DFT results

the aqueous reaction H3PO4 + GeF(OH)3 → HF + P(O)(OH)2(OGe(OH)3) (undissociated molecules at 1 mol/L in pure water, no explicit solvent) was studied in PBE0-D3(BJ)/SMD//B3LYP-D4 (remark: checked against only a few measurements; the continuum hydrates HF too weakly), where its G(products) − G(reactants) at 25 °C equals 26.3 kJ/mol.

Within DLPNO-CCSD(T)/CBS//B3LYP-D4 plus ωB97M-V/SMD solvation, the reaction SiH2F(SiH3) + H2O2 → SiH2F(OSiH3) + H2O in aqueous solution (undissociated molecules at 1 mol/L in pure water, no explicit solvent) (remark: checked against only a few measurements) is found to have a G(products) − G(reactants) at 25 °C of -546.3 kJ/mol.

the aqueous substitution reaction between H3PO4 and SiF3(OAs(OH)2) yielding SiF3(OP(O)(OH)2) and As(OH)3 (undissociated molecules at 1 mol/L in pure water, no explicit solvent) was studied in ωB97M-V/C-PCM//B3LYP-D4 (remark: checked against only a few measurements), where its G(products) − G(reactants) at 25 °C equals 20.1 kJ/mol.

Within ωB97M-V/SMD//B3LYP-D4, the reaction of Si(OH)3(OHf(OH)3) with HF in water to yield SiF(OH)3 and Hf(OH)4 (undissociated molecules at 1 mol/L in pure water, no explicit solvent) (remark: checked against only a few measurements; the continuum hydrates HF too weakly) is found to have a G(products) − G(reactants) at 25 °C of -19.0 kJ/mol and a ΔE_elec of reaction of -6.5 kJ/mol.

Within LC-ωPBE-D3(BJ)/SMD//B3LYP-D4, the aqueous reaction H2O2 + GeH(SiH3)3 → H2O + Ge(OH)(SiH3)3 (undissociated molecules at 1 mol/L in pure water, no explicit solvent) (remark: checked against only a few measurements) is found to have a G(products) − G(reactants) at 25 °C of -340.2 kJ/mol.

the reaction H2O + SiF2(OH)(OSiF3) → SiF3(OH) + SiF2(OH)2 in aqueous solution (undissociated molecules at 1 mol/L in pure water, no explicit solvent) was studied in PBE0-D3(BJ)/SMD//B3LYP-D4 (remark: checked against only a few measurements), where its G(products) − G(reactants) at 25 °C equals -10.4 kJ/mol.

the reaction H2O + AlCl2(AsH2)(H2O) → AsH3 + AlCl2(OH)(H2O) in aqueous solution (undissociated molecules at 1 mol/L in pure water, no explicit solvent) was studied in ωB97M-V/SMD//B3LYP-D4 (remark: checked against only a few measurements), where its G(products) − G(reactants) at 25 °C equals -81.6 kJ/mol and its ΔE_elec of reaction equals -62.5 kJ/mol.

the aqueous reaction H2O + Si(OH)3(NHSi(OH)3) → Si(OH)3(NH2) + Si(OH)4 (undissociated molecules at 1 mol/L in pure water, no explicit solvent) was studied in LC-ωPBE-D3(BJ)/SMD//B3LYP-D4 (remark: checked against only a few measurements), where its G(products) − G(reactants) at 25 °C equals -37.7 kJ/mol.

Within r2SCAN-D4/SMD//B3LYP-D4, the aqueous reaction H3PO4 + Si(OH)2(NHSiH3)(CH2SiH3) → SiH3(NH2) + Si(OH)2(CH2SiH3)(OP(O)(OH)2) (undissociated molecules at 1 mol/L in pure water, no explicit solvent) (remark: checked against only a few measurements) is found to have a G(products) − G(reactants) at 25 °C of -38.5 kJ/mol.

the aqueous reaction Si(OH)(NH2)2(NHSiH3) + H2O → SiH3(NH2) + Si(OH)2(NH2)2 (undissociated molecules at 1 mol/L in pure water, no explicit solvent) was studied in PBE0-D3(BJ)/SMD//B3LYP-D4 (remark: checked against only a few measurements), where its G(products) − G(reactants) at 25 °C equals -37.1 kJ/mol.

the reaction of Si(OH)3(OSiF2(OH)) with HF in water to yield SiF2(OH)2 and SiF(OH)3 (undissociated molecules at 1 mol/L in pure water, no explicit solvent) was studied in DLPNO-CCSD(T)/CBS//B3LYP-D4 plus ωB97M-V/SMD solvation (remark: checked against only a few measurements; the continuum hydrates HF too weakly), where its G(products) − G(reactants) at 25 °C equals -35.3 kJ/mol.

Within LC-ωPBE-D3(BJ)/SMD//B3LYP-D4, the aqueous reaction H3PO4 + [Si(OH)3(OAl(OH)3)]⁻ → Si(OH)3(OP(O)(OH)2) + [Al(OH)4]⁻ (undissociated molecules at 1 mol/L in pure water, no explicit solvent) (remark: checked against only a few measurements) is found to have a G(products) − G(reactants) at 25 °C of 30.5 kJ/mol.

the reaction HF + Si(OH)(AsH2)(SiH3)2 → SiF(OH)(AsH2)(SiH3) + SiH4 in aqueous solution (undissociated molecules at 1 mol/L in pure water, no explicit solvent) was studied in r2SCAN-D4/SMD//B3LYP-D4 (remark: checked against only a few measurements; the continuum hydrates HF too weakly), where its G(products) − G(reactants) at 25 °C equals -134.1 kJ/mol.

the aqueous reaction HF + H10OSi5 (SMILES O[SiH]1[SiH2][SiH2][SiH2][SiH2]1) → SiHF(OH)(SiH2SiH2SiH2SiH3) (undissociated molecules at 1 mol/L in pure water, no explicit solvent) was studied in DLPNO-CCSD(T)/CBS//B3LYP-D4 plus ωB97M-V/SMD solvation (remark: checked against only a few measurements; the continuum hydrates HF too weakly), where its G(products) − G(reactants) at 25 °C equals -115.8 kJ/mol.

Within DLPNO-CCSD(T)/CBS//B3LYP-D4 plus ωB97M-V/SMD solvation, the reaction SiF(NHSiH3)3 + NH3 → SiH3(NH2) + SiF(NH2)(NHSiH3)2 in aqueous solution (undissociated molecules at 1 mol/L in pure water, no explicit solvent) (remark: checked against only a few measurements) is found to have a G(products) − G(reactants) at 25 °C of 9.3 kJ/mol.

Within ωB97M-V/SMD//B3LYP-D4, the aqueous reaction HF + SiF3(OGe(OH)3) → SiF4 + Ge(OH)4 (undissociated molecules at 1 mol/L in pure water, no explicit solvent) (remark: checked against only a few measurements; the continuum hydrates HF too weakly) is found to have a G(products) − G(reactants) at 25 °C of -15.2 kJ/mol and a ΔE_elec of reaction of -7.1 kJ/mol.

the aqueous reaction NH3 + Si(OH)2(SiH3)2 → Si(OH)2(NH2)(SiH3) + SiH4 (undissociated molecules at 1 mol/L in pure water, no explicit solvent) was studied in ωB97M-V/SMD//B3LYP-D4 (remark: checked against only a few measurements), where its G(products) − G(reactants) at 25 °C equals -82.3 kJ/mol and its ΔE_elec of reaction equals -77.0 kJ/mol.

Within ωB97M-V/C-PCM//B3LYP-D4, the aqueous reaction H2O + Y(OH)2(OYF(OH)(H2O))(H2O) → YF(OH)2(H2O) + Y(OH)3(H2O) (undissociated molecules at 1 mol/L in pure water, no explicit solvent) (remark: checked against only a few measurements) is found to have a G(products) − G(reactants) at 25 °C of 49.2 kJ/mol.

Within DLPNO-CCSD(T)/CBS//B3LYP-D4 plus ωB97M-V/SMD solvation, the transformation of H2SO4 + Si(OH)3(OSiH3) into Si(OH)3(OS(O)2(OH)) + SiH3(OH) with H2O as the solvent (undissociated molecules at 1 mol/L in pure water, no explicit solvent) (remark: checked against only a few measurements) is found to have a G(products) − G(reactants) at 25 °C of 20.1 kJ/mol.

the aqueous reaction H2O + Si(OH)(OSiH3)2(NHSiH3) → SiH3(OH) + Si(OH)2(OSiH3)(NHSiH3) (undissociated molecules at 1 mol/L in pure water, no explicit solvent) was studied in PBE0-D3(BJ)/SMD//B3LYP-D4 (remark: checked against only a few measurements), where its G(products) − G(reactants) at 25 °C equals 5.5 kJ/mol.

the aqueous reaction Si(CH3)(OSiH3)3 + H3PO4 → CH4 + Si(OSiH3)3(OP(O)(OH)2) (undissociated molecules at 1 mol/L in pure water, no explicit solvent) was studied in LC-ωPBE-D3(BJ)/SMD//B3LYP-D4 (remark: checked against only a few measurements), where its G(products) − G(reactants) at 25 °C equals -87.1 kJ/mol.

the reaction of Ti(OH)3(OTiF(OH)2) with HCl in water to yield TiFCl(OH)2 and Ti(OH)4 (undissociated molecules at 1 mol/L in pure water, no explicit solvent) was studied in DLPNO-CCSD(T)/CBS//B3LYP-D4 plus ωB97M-V/SMD solvation (remark: checked against only a few measurements), where its G(products) − G(reactants) at 25 °C equals -13.2 kJ/mol.

the aqueous reaction S(O)2(OH)(OOH) + SiH2(SiH3)2 → H2SO4 + SiH2(SiH3)(OSiH3) (undissociated molecules at 1 mol/L in pure water, no explicit solvent) was studied in ωB97M-V/SMD//B3LYP-D4 (remark: checked against only a few measurements), where its G(products) − G(reactants) at 25 °C equals -512.2 kJ/mol and its ΔE_elec of reaction equals -517.1 kJ/mol.

the aqueous-phase reaction between H2SO4 and Si(OH)4 giving Si(OH)3(OS(O)2(OH)) and H2O (undissociated molecules at 1 mol/L in pure water, no explicit solvent) was studied in ωB97M-V/C-PCM//B3LYP-D4 (remark: checked against only a few measurements), where its G(products) − G(reactants) at 25 °C equals 14.3 kJ/mol.

the reaction HOCl + GeH2(GeH3)2 → HCl + GeH2(GeH3)(OGeH3) in aqueous solution (undissociated molecules at 1 mol/L in pure water, no explicit solvent) was studied in r2SCAN-D4/SMD//B3LYP-D4 (remark: checked against only a few measurements), where its G(products) − G(reactants) at 25 °C equals -252.8 kJ/mol.

the aqueous-phase reaction between Si(OH)3(NHBH2) and H3PO4 giving Si(OH)3(OP(O)(OH)2) and BH2(NH2) (undissociated molecules at 1 mol/L in pure water, no explicit solvent) was studied in DLPNO-CCSD(T)/CBS//B3LYP-D4 plus ωB97M-V/SMD solvation (remark: checked against only a few measurements), where its G(products) − G(reactants) at 25 °C equals -50.2 kJ/mol.

the reaction H3PO4 + GeCl3(OGeH3) → P(O)(OH)2(OGeCl3) + GeH3(OH) in aqueous solution (undissociated molecules at 1 mol/L in pure water, no explicit solvent) was studied in ωB97M-V/SMD//B3LYP-D4 (remark: checked against only a few measurements), where its G(products) − G(reactants) at 25 °C equals 23.9 kJ/mol and its ΔE_elec of reaction equals 20.0 kJ/mol.

the reaction HF + SiF(OH)(SiH3)2 → SiF2(OH)(SiH3) + SiH4 in aqueous solution (undissociated molecules at 1 mol/L in pure water, no explicit solvent) was studied in LC-ωPBE-D3(BJ)/SMD//B3LYP-D4 (remark: checked against only a few measurements; the continuum hydrates HF too weakly), where its G(products) − G(reactants) at 25 °C equals -146.5 kJ/mol.

the reaction SiF(NHSiH3)3 + H2O2 → SiH3(NH2) + SiF(OOH)(NHSiH3)2 in aqueous solution (undissociated molecules at 1 mol/L in pure water, no explicit solvent) was studied in LC-ωPBE-D3(BJ)/SMD//B3LYP-D4 (remark: checked against only a few measurements), where its G(products) − G(reactants) at 25 °C equals -0.8 kJ/mol.

Within PBE0-D3(BJ)/SMD//B3LYP-D4, the reaction SiF(OSiH3)3 + H2O2 → SiF(OOH)(OSiH3)2 + SiH3(OH) in aqueous solution (undissociated molecules at 1 mol/L in pure water, no explicit solvent) (remark: checked against only a few measurements) is found to have a G(products) − G(reactants) at 25 °C of 37.7 kJ/mol.

the reaction SiF2(NH2)2 + H2O → NH3 + SiF2(OH)(NH2) in aqueous solution (undissociated molecules at 1 mol/L in pure water, no explicit solvent) was studied in ωB97M-V/SMD//B3LYP-D4 (remark: checked against only a few measurements), where its G(products) − G(reactants) at 25 °C equals -37.9 kJ/mol and its ΔE_elec of reaction equals -27.9 kJ/mol.

Within LC-ωPBE-D3(BJ)/SMD//B3LYP-D4, the aqueous reaction CH3C(O)OOH + H16OSi10 (SMILES O[SiH]1[SiH]2[SiH2][SiH]3[SiH2][SiH]([SiH2]2)[SiH2][SiH]1[SiH2]3) → CH3COOH + H16O2Si10 (SMILES O[SiH]1O[SiH]2[SiH2][SiH]3[SiH2][SiH]([SiH2]2)[SiH2][SiH]1[SiH2]3) (undissociated molecules at 1 mol/L in pure water, no explicit solvent) (remark: checked against only a few measurements) is found to have a G(products) − G(reactants) at 25 °C of -491.8 kJ/mol.